Calculated properties

aqueous [Fe(C5H7O2)(OH)(H2O)3]⁺, octahedral, sextet, ligand bound by 2 carbonyl O; ligand, in any protonation state: acetylacetonate
functional: B3LYP-D4/C-PCM with 12 explicit outer waters
mean bond length from Fe to the ligand's carbonyl O: 2.012 Å
average Fe–OH bond length: 1.907 Å
mean Fe–O(aqua) distance: 2.115 Å
number of hydrogen bonds donated to outer-sphere water molecules: 7
n_HB accepted from outer-shell waters: 3

aqueous [Fe(C5H7O2)(H2O)4]⁺ ion, octahedral, quintet, ligand bound by 2 carbonyl O; ligand, in any protonation state: acetylacetonate
functional: B3LYP-D4/C-PCM with 12 explicit outer waters
mean bond length from Fe to the ligand's carbonyl O: 2.080 Å
mean Fe–O(aqua) distance: 2.189 Å
number of hydrogen bonds donated to outer-sphere water molecules: 8
n_HB accepted from outer-shell waters: 5